crystal	symmetry	case	functional	remark	E_f [eV]
Al2AsSb	P-4m2	neutral Al vacancy (next to 4 As), 32-atom cell, from the pure elements	DFT-PBE	-	3.37
tetragonal AgGa2Hf	P4/mmm	neutral Vac_Ga center, 32-atom cell, from the pure elements	r2SCAN+rVV10	doubtful: it includes the strain energy of another functional's geometry	1.98
hexagonal Ru2Zr	P63/mmc	neutral Vac_Ru center (site 2 of 2), 36-atom cell, Ru-rich	DFT-r2SCAN	doubtful: it includes the strain energy of another functional's geometry	2.59
trigonal OsPTi	P31m	neutral Vac_Ti center, 27-atom cell, from the pure elements	SCAN	doubtful: it includes the strain energy of another functional's geometry	1.84
TiNbO4	Pmma	neutral Ti-on-Nb antisite, 24-atom cell, from the pure elements	PET-OMat-S (machine-learned potential)	-	-2.28
orthorhombic ordered Ta0.5Nb0.5N	Amm2	neutral Nb_Ta center, under +3% of biaxial strain in the (11-20) plane, 32-atom cell, from the pure elements	DFT-r2SCAN	-	-0.16
hexagonal Mo3N4Ti	P-6m2	neutral Vac_Mo center (site 2 of 2), 32-atom cell, from the pure elements	PET-OMat-S (machine-learned potential)	-	1.31
Ga2AlAs3	Imm2	neutral Ga-on-Al antisite, 30-atom cell, from the pure elements	DFT-PBEsol	-	0.23
rock-salt ScS	Fm-3m	neutral S vacancy, 32-atom cell, S-rich	MACE-MPA-0 (machine-learned potential)	-	3.80
orthorhombic ordered Mg0.5Zn0.5O	Cmmm	neutral Vac_Zn center, 32-atom cell, from the pure elements	SevenNet-l3i5 (machine-learned potential)	-	5.66
LiSb	P4/mmm	neutral Sb-on-Li antisite, 32-atom cell, Li-rich	PET-MAD-S 1.6 (machine-learned potential)	-	3.12
orthorhombic GaLaO4Sr	Imm2	neutral Vac_Sr center, under -1.5% of biaxial strain in the (100) plane, 35-atom cell, from the pure elements	PET-OMat-S (machine-learned potential)	-	7.55
SnSi3Ge4	P-43m	neutral Sn vacancy, 32-atom cell, from the pure elements	DFT-PBEsol	-	2.52
orthorhombic Bi2O5S	Aem2	neutral H_i center, 32-atom cell, from the pure elements	r2SCAN+D3(BJ)-ATM	doubtful: it includes the strain energy of another functional's geometry	2.55
monoclinic Pt3S2Se4	C2/m	neutral S_Pt center (site 2 of 2), 27-atom cell, from the pure elements	PET-OMat-S (machine-learned potential)	doubtful: it includes the strain energy of another functional's geometry	2.20
rhombohedral AlInO3	R3c	neutral Vac_Al center, 40-atom cell, from the pure elements	MACE-MPA-0 (machine-learned potential)	-	10.34
zinc-blende GaP	F-43m	neutral Ga interstitial, 32-atom cell, P-rich	DFT (LDA)	-	4.37
NaSnSb	P63mc	neutral Cu interstitial, 24-atom cell, from the pure elements	PBE+D3(BJ)	doubtful: it includes the strain energy of another functional's geometry	0.81
monoclinic ordered Ta0.75Nb0.25S2	Cm	neutral Vac_Ta center (site 1 of 2), 24-atom cell, from the pure elements	DFT (LDA)	doubtful: it includes the strain energy of another functional's geometry	5.89
In4AlAs5	Cm	neutral In vacancy (site 2 of 4), 30-atom cell, from the pure elements	PBE+D3	doubtful: it includes the strain energy of another functional's geometry	2.86
tetragonal ordered Ti3In0.5Al0.5C	P4/mmm	neutral Vac_Ti center (site 3 of 3), 30-atom cell, from the pure elements	DFT-PBEsol	-	3.34
rhombohedral Al2NbRu4Ti	R-3m	neutral Vac_Ru center (next to 4 Al, 3 Nb and 1 Ti), 32-atom cell, from the pure elements	DFT-PBE	-	2.30
tetragonal CN4Nb5	I4/m	neutral Vac_Nb center (next to 2 C and 4 N), 30-atom cell, from the pure elements	DFT-r2SCAN	doubtful: it includes the strain energy of another functional's geometry	0.44
simple cubic Ge	-	neutral B_i center, 32-atom cell, from the pure elements	DFT-PBEsol	-	1.83